Computed values

Calculations on GaAl3N4 in P3m1, trigonal (under biaxial strain of +3% in the (0001) plane) with mBJ yield a hole conductivity effective mass (directional harmonic mean) of 0.744 m₀.
With HSE06, we obtain for trigonal tellurium a computed energy band gap of 0.58 eV. Experiment gives it a band gap of 0.32 eV (298 K).
Calculations on Pt5Si6 in C2/c (at 6 GPa) with PBEsol yield an electronic density of states near the Fermi level (within about 0.4 eV) of 0.317 states/eV per atom.
Calculations on GeSiO4 in Cmmm, orthorhombic (under biaxial strain of -3% in the (001) plane) with rigid-ion Morse (force field) yield a strain energy per atom of 26.55 meV/atom and an average in-plane stress (σxx + σyy)/2 (tensile > 0) of -16.93 GPa.